r2SCAN+D3 predicts that β-strontium carbodiimide has a calculated electronic band gap of 3.58 eV.
GGA-PBEsol gives cubic Tm₂CdS₄ in Fd3̄m an a of 11.017 Å. In the lab, it shows a = 11.085 Å (spinel).
HSE gives L12 ZrRh₃ an incompressibility of 239 GPa.
r2SCAN+D3 gives orthorhombic BiCu₃S₃ in P2₁2₁2₁ a maximum phonon frequency at Γ with the non-analytical term correction of 361 cm-1.